First-principles data

- Al4BAs3Sb2 in R3m, at 1 GPa: PBE0 calculated E_g (direct) 0.511 eV